LiSrAs (space group P-6m2); DFT-r2SCAN; formation energy per atom: -1.2 eV atom⁻¹
Gd7Cu16AuO32 (space group P1); r²SCAN+U; formation energy per atom: -1.7 eV atom⁻¹
MnGe₁₆MoSi₆O₄₈ (space group P1); DFT-r2SCAN; formation energy per atom: -2.1 eV atom⁻¹
TmZrGa4 (space group I-4m2); DFT-r2SCAN; formation energy per atom: -0.6 eV atom⁻¹
Ti₇LaBa₃₁BN₃₂ (space group P1); r²SCANh; formation energy per atom: -1.0 eV atom⁻¹
ScGaW3O12 (space group P213); DFT-PBEsol; formation energy per atom: -2.3 eV atom⁻¹
Al₂₇Co₆La₂ (space group R3̄m); DFT-r2SCAN; formation energy per atom: -0.4 eV atom⁻¹
GaSc₂LaN₄ (space group I4̄2m); DFT-r2SCAN; formation energy per atom: -1.3 eV atom⁻¹